Computed values

r2SCAN+rVV10 gives Zr2NbSe3Te3 (space group P3m1, trigonal) a DOS near EF (about ±0.2 eV) of 0.447 states/eV per atom.
PBEsol gives Sr2Zn3Ga4Sn (space group P-4m2) a DOS near EF (about ±0.2 eV) of 0.344 states/eV per atom.
HSE06 predicts that Ca3YPt4 (space group I4/mmm, tetragonal) (uniaxial strain ∥ [001]: +0.75%) has a DOS near EF (about ±0.2 eV) of 0.268 states/eV per atom, a strain energy per atom of 0.268 meV atom⁻¹ and an applied uniaxial stress (σ > 0 for tension) of 0.579 GPa.
LAK predicts that Y4BiSb3 (space group Cmmm, orthorhombic) has a DOS near EF (about ±0.2 eV) of 0.116 states/eV per atom.